## LaRhScSi2 (space group I-4m2)
r2SCAN meta-GGA results
density of states within about 0.2 eV of the Fermi energy: 0.483 states/eV per atom
intraband plasma frequency ω_p (isotropic average): 3.076 eV
in-plane Drude plasma frequency: 3.248 eV
Drude plasma energy ħω_p along the c axis: 2.699 eV
product of resistivity and electron mean free path, averaged over directions: 19.27 10⁻¹⁶ Ω m²
(ρλ)_ab: 18.31 10⁻¹⁶ Ω m²